amorphous InGaZnO4 (cooled at 3 K/ps), O atom (neighbours Ga at 1.96 Å (which has 4 O), Ga at 1.96 Å (4 O), Zn at 2.13 Å (5 O), In at 2.30 Å (6 O); 2.68 Å from the defect) at an O vacancy (charge +1; the missing O was bonded to 1 In, 1 Ga and 2 Zn; nearest metals In at 1.7 Å, Ga at 2.0 Å, Zn at 2.3 Å, Zn at 2.6 Å and Ga at 3.5 Å); LAK on r²SCAN geometries (remark: a learned potential made the glass; this form is never the stable one in HSE06); net s spin on the atom (in its PAW sphere) 0.004 electrons; net p spin on the atom (in its PAW sphere) 0.044 electrons
amorphous oxide of Ga and Zn in the atomic ratio 1:1, Zn atom (neighbours O at 2.03, 2.03, 2.03 and 2.18 Å; H at 1.81 Å; nearest metal Ga at 3.03 Å; 1.81 Å from the defect) at interstitial H (charge 0; as H on metal; nearest metals Zn at 1.7 Å, Zn at 1.8 Å, Ga at 3.2 Å, Ga at 3.3 Å and Ga at 3.3 Å); r²SCAN (remark: a learned potential made the glass; the structure isn't a minimum in HSE06; this form is never the stable one in HSE06); net s spin on the atom (in its PAW sphere) 0.002 electrons; net p spin on the atom (in its PAW sphere) 0.013 electrons; net d spin on the atom (in its PAW sphere) 0.043 electrons
amorphous In-Ga-Zn oxide (In:Ga:Zn = 1:3:6), H atom (neighbours In at 1.76 Å (which has 4 O), Zn at 1.91 Å (4 O); nearest O at 2.34 and 2.77 Å) at an O vacancy holding one H (charge 0; as H on metal; the missing O was bonded to 1 In and 2 Zn; nearest metals Zn at 1.8 Å, In at 2.2 Å, Zn at 2.5 Å, Zn at 2.8 Å and Zn at 3.0 Å); r²SCAN (remark: a learned potential made the glass; it may ionize in a larger cell; this form is never the stable one in HSE06); net s spin on the atom (in its PAW sphere) 0.003 electrons
non-crystalline In–Ga–Zn oxide with [In]:[Ga]:[Zn] = 5:1:3, In atom (neighbours O at 2.09, 2.10, 2.15, 2.15 and 2.27 Å; nearest metal Zn at 3.09 Å; 5.23 Å from the defect) at an O vacancy (charge +1; the missing O was bonded to 3 In and 1 Zn; nearest metals Zn at 1.8 Å, In at 2.2 Å, In at 2.3 Å, In at 2.5 Å and In at 3.6 Å); r²SCAN (remark: a learned potential made the glass; it may ionize in a larger cell; this form is never the stable one in HSE06); net s spin on the atom (in its PAW sphere) 0.003 electrons; net p spin on the atom (in its PAW sphere) 0.000 electrons; net d spin on the atom (in its PAW sphere) 0.000 electrons
amorphous In-Ga-Zn oxide (In:Ga:Zn = 5:1:6), In atom (neighbours O at 2.02, 2.06, 2.14, 2.17 and 2.19 Å; nearest metal Ga at 3.07 Å; 2.64 Å from the defect) at an O vacancy (charge +1; the missing O was bonded to 1 In, 1 Ga and 2 Zn; nearest metals Ga at 1.7 Å, Zn at 1.8 Å, Zn at 2.0 Å, In at 2.6 Å and Zn at 3.3 Å); r²SCAN (remark: a learned potential made the glass; this form is never the stable one in HSE06); net s spin on the atom (in its PAW sphere) -0.002 electrons; net p spin on the atom (in its PAW sphere) -0.002 electrons; net d spin on the atom (in its PAW sphere) 0.002 electrons
non-crystalline In–Ga–Zn oxide with [In]:[Ga]:[Zn] = 1:1:2, In atom (neighbours O at 2.08, 2.12, 2.12 and 2.18 Å; nearest metal Zn at 2.81 Å; 1.96 Å from the defect) with the most spin in its sphere at an O vacancy (charge +1; the missing O was bonded to 3 In and 1 Zn; nearest metals In at 2.0 Å, Zn at 2.0 Å, In at 2.4 Å, In at 2.8 Å and Zn at 3.7 Å); LAK on r²SCAN geometries (remark: a learned potential made the glass; this form is never the stable one in HSE06); net s spin on the atom (in its PAW sphere) 0.078 electrons; net p spin on the atom (in its PAW sphere) 0.059 electrons; net d spin on the atom (in its PAW sphere) 0.007 electrons
non-crystalline In–Ga–Zn oxide with [In]:[Ga]:[Zn] = 1:4:1, O atom (neighbours Ga at 1.88 Å (which has 4 O), Ga at 1.88 Å (4 O), In at 2.16 Å (5 O); 2.19 Å from the defect) at an O vacancy (charge +1; the missing O was bonded to 1 In and 2 Ga; nearest metals Ga at 1.8 Å, Ga at 1.9 Å, In at 2.2 Å, Ga at 3.0 Å and Ga at 3.2 Å); HSE06 on r²SCAN geometries (remark: a learned potential made the glass; this form is never the stable one in HSE06); net s spin on the atom (in its PAW sphere) 0.008 electrons; net p spin on the atom (in its PAW sphere) 0.094 electrons
amorphous oxide of Ga and Zn in the atomic ratio 5:1, Zn atom (neighbours O at 2.01, 2.04, 2.05, 2.06 and 2.12 Å; nearest metal Ga at 2.93 Å; 5.01 Å from the defect) at an O vacancy (charge +1; the missing O was bonded to 2 Ga and 1 Zn; nearest metals Ga at 1.8 Å, Zn at 2.0 Å, Ga at 2.7 Å, Ga at 3.2 Å and Ga at 3.7 Å); r²SCAN (remark: a learned potential made the glass; this form is never the stable one in HSE06); net s spin on the atom (in its PAW sphere) 0.003 electrons; net p spin on the atom (in its PAW sphere) 0.002 electrons; net d spin on the atom (in its PAW sphere) 0.001 electrons
non-crystalline In–Ga–Zn oxide with [In]:[Ga]:[Zn] = 1:3:2, Zn atom (neighbours O at 1.90, 1.99, 2.03 and 2.09 Å; nearest metal Ga at 3.03 Å; 4.69 Å from the defect) at an O vacancy holding one H (charge 0; as H on metal; the missing O was bonded to 1 In, 1 Ga and 1 Zn; nearest metals Zn at 1.9 Å, In at 2.2 Å, Ga at 2.9 Å, Zn at 3.3 Å and Zn at 3.7 Å); HSE06 on r²SCAN geometries (remark: a learned potential made the glass; this form is never the stable one in HSE06); net s spin on the atom (in its PAW sphere) 0.003 electrons; net p spin on the atom (in its PAW sphere) 0.003 electrons; net d spin on the atom (in its PAW sphere) 0.001 electrons
non-crystalline In–Ga–Zn oxide with [In]:[Ga]:[Zn] = 2:1:2, H atom (neighbours Zn at 1.86 Å (which has 3 O), In at 1.93 Å (5 O), In at 2.23 Å (5 O); nearest O at 2.35 and 2.56 Å) at an O vacancy holding one H (charge 0; as H on metal; the missing O was bonded to 2 In and 2 Zn; nearest metals Zn at 1.9 Å, In at 2.1 Å, In at 2.3 Å, Zn at 2.4 Å and Ga at 2.7 Å); r²SCAN (remark: a learned potential made the glass; it may ionize in a larger cell; this form is never the stable one in HSE06); net s spin on the atom (in its PAW sphere) -0.001 electrons
amorphous oxide of Ga and Zn in the atomic ratio 1:5, H atom (neighbours Zn at 1.67 Å (which has 3 O), Zn at 1.78 Å (4 O); nearest O at 2.46 and 2.71 Å) at interstitial H (charge 0; as H on metal; nearest metals Zn at 1.7 Å, Zn at 1.8 Å, Zn at 3.1 Å, Zn at 3.3 Å and Ga at 3.3 Å); LAK on r²SCAN geometries (remark: a learned potential made the glass; the structure isn't a minimum in HSE06; this form is never the stable one in HSE06); net s spin on the atom (in its PAW sphere) 0.072 electrons
amorphous oxide of In and Ga in the atomic ratio 1:5, O atom (neighbours Ga at 1.86 Å (which has 5 O), In at 2.14 Å (5 O); H at 0.994 Å; 0.99 Å from the defect) at interstitial H (charge 0; as a hydroxyl; nearest metals Ga at 2.1 Å, Ga at 2.4 Å, In at 2.7 Å, Ga at 2.7 Å and Ga at 3.3 Å); HSE06 on r²SCAN geometries (remark: a learned potential made the glass; this form is never the stable one in HSE06); net s spin on the atom (in its PAW sphere) 0.009 electrons; net p spin on the atom (in its PAW sphere) 0.059 electrons